According to r2SCAN, AlBa3LiSb2Se2 in #10 has an energy of formation of -1.5 eV/atom.